First-principles data

Crystal	Space group	Case	expt.	Functional	Remark	Result
AsTe<sub>2</sub>	C2/m, monoclinic	sheared by +4.5% between the [001] and [010] axes	-	PBEsol	-	lowest optical phonon frequency at Γ (imaginary shown as negative) 43.55 cm-1
CoAsO<sub>4</sub>	C2/m, monoclinic	ε<sub>biax</sub> = -1.2% in the (100) plane	-	r2SCAN+D3(BJ)	-	lowest optical phonon frequency at Γ (imaginary shown as negative) 243.4 cm-1
Ba<sub>3</sub>Sc<sub>2</sub>ZrO<sub>9</sub>	P-3m1, trigonal	ε<sub>biax</sub> = +1.5% in the (11-20) plane	-	PBEsol	-	lowest optical phonon frequency at Γ (imaginary shown as negative) 74.46 cm-1
ZrTi2W	P4/mmm	-	-	PET-OMat-S (machine-learned potential)	-	lowest optical phonon frequency at Γ (imaginary shown as negative) 93.58 cm-1
Mo<sub>3</sub>Cr	Immm, orthorhombic	ε<sub>biax</sub> = +1% in the (001) plane	-	PBEsol	-	lowest optical phonon frequency at Γ (imaginary shown as negative) 139.5 cm-1
WNbSiGe	Pmm2, orthorhombic	-	-	PET-OMAD-S (machine-learned potential)	-	lowest optical phonon frequency at Γ (imaginary shown as negative) 96.01 cm-1
TiClI3	P63mc	-	-	rVV10	-	lowest optical phonon frequency at Γ (imaginary shown as negative) 10.93 cm-1
Cr3Si-type Ti<sub>3</sub>Pt	-	under 1.5 GPa pressure	-	PBEsol	-	lowest optical phonon frequency at Γ (imaginary shown as negative) 119.1 cm-1
Ni<sub>3</sub>PdIn<sub>4</sub>	Im-3m, cubic	-	-	MACE-MPA-0 (machine-learned potential)	-	lowest optical phonon frequency at Γ (imaginary shown as negative) 44.72 cm-1
NbCrCo	Imma, orthorhombic	-	-	PBEsol	-	lowest optical phonon frequency at Γ (imaginary shown as negative) 119.6 cm-1
β-cristobalite silicon dioxide	I-42d, tetragonal	sheared by +3.6% between the [110] and [001] axes	unstrained SiO2 (amorphous, fused silica): thermal conductivity = 1.4 W/(m K) (bulk); unstrained SiO2 (quartz, P3121): thermal conductivity = 6.7 W/(m K) (single crystal, in the basal plane, 298 K)	PBEsol	-	lowest optical phonon frequency at Γ (imaginary shown as negative) 115.0 cm-1; mean phonon thermal conductivity κ<sub>ph</sub> at a temperature of 300 K 8.279 W m⁻¹ K⁻¹; basal-plane (⊥ c) lattice thermal conductivity at T = 300 K 8.415 W m⁻¹ K⁻¹; isotropic average of the lattice thermal conductivity tensor at 300 K in the absence of isotopic disorder 8.291 W m⁻¹ K⁻¹
MnGe	P213	at 15 GPa	-	CHGNet 0.3.0 (machine-learned potential)	-	lowest optical phonon frequency at Γ (imaginary shown as negative) 101.0 cm-1
AuCuF6	R-3	-	-	LDA	doubtful: it relaxed to a cell whose proportions differ from the given one's by over 8%	lowest optical phonon frequency at Γ (imaginary shown as negative) 66.32 cm-1
BeZn<sub>2</sub>CdS<sub>4</sub>	P-42m, tetragonal	-	-	r2SCAN	-	lowest optical phonon frequency at Γ (imaginary shown as negative) 76.06 cm-1; one-third of the trace of the high-frequency dielectric tensor 5.361; mean long-wavelength refractive index 2.315; birefringence Δn (n<sub>e</sub> − n<sub>o</sub>) -0.022
CsK2Cu3As2	R-3m	-	-	PBEsol	-	lowest optical phonon frequency at Γ (imaginary shown as negative) 53.16 cm-1
Ga<sub>2</sub>Al<sub>3</sub>P<sub>3</sub>As<sub>2</sub>	R3m, rhombohedral	-	-	r2SCAN	-	lowest optical phonon frequency at Γ (imaginary shown as negative) 53.72 cm-1; one-third of the trace of the high-frequency dielectric tensor 8.616; mean long-wavelength refractive index 2.935
Heusler TiCo<sub>2</sub>Ge	-	ε<sub>biax</sub> = -1% in the (110) plane	-	PBEsol	-	lowest optical phonon frequency at Γ (imaginary shown as negative) 213.0 cm-1
Sr<sub>4</sub>OSe<sub>3</sub>	P4/mmm, tetragonal	-	-	r2SCAN+D3(BJ)	-	lowest optical phonon frequency at Γ (imaginary shown as negative) -132.4 cm-1; one-third of the trace of the high-frequency dielectric tensor 4.553; mean long-wavelength refractive index 2.134; birefringence Δn (n<sub>e</sub> − n<sub>o</sub>) -0.013
PtRhIn<sub>2</sub>	P4/mmm, tetragonal	-	-	PBEsol	-	lowest optical phonon frequency at Γ (imaginary shown as negative) 81.72 cm-1; ρ<sub>ph</sub>(300 K) in the ab plane 11.14 μΩ·cm; phonon-limited electrical resistivity ρ<sub>c</sub> at 300 K 5.896 μΩ·cm; λ 0.290; electronic mean free path at T = 300 K 17.67 nm
Ba<sub>2</sub>ZrTaO<sub>6</sub>	Fm-3m, cubic	-	-	PBEsol	-	lowest optical phonon frequency at Γ (imaginary shown as negative) 105.4 cm-1; λ 0.198; electronic mean free path at T = 300 K 14.93 nm
Ca<sub>3</sub>STe<sub>2</sub>	I4/mmm, tetragonal	-	-	PET-OMat-S (machine-learned potential)	-	lowest optical phonon frequency at Γ (imaginary shown as negative) 50.81 cm-1
ferroelectric lithium tantalate	R3c, rhombohedral	-	thermal conductivity = 4.2 W/(m K) (single crystal), thermal conductivity = 4.04 W/(m K) (congruent, 48.5% Li/(Li+Ta), bulk)	r2SCAN	-	lowest optical phonon frequency at Γ (imaginary shown as negative) 144.8 cm-1; mean phonon thermal conductivity κ<sub>ph</sub> at a temperature of 300 K 6.666 W m⁻¹ K⁻¹; basal-plane (⊥ c) lattice thermal conductivity at T = 300 K 5.828 W m⁻¹ K⁻¹; c-axis phonon thermal conductivity κ<sub>ph</sub> at T = 300 K 8.343 W m⁻¹ K⁻¹; isotropic average of the lattice thermal conductivity tensor at 300 K in the absence of isotopic disorder 6.679 W m⁻¹ K⁻¹
La<sub>3</sub>SnO	Pm-3m, cubic	ε<sub>biax</sub> = +1.6% in the (001) plane	-	r2SCAN	-	lowest optical phonon frequency at Γ (imaginary shown as negative) 89.29 cm-1
NbWRhCu	Pmm2, orthorhombic	-	-	PET-OMat-S (machine-learned potential)	-	lowest optical phonon frequency at Γ (imaginary shown as negative) 60.57 cm-1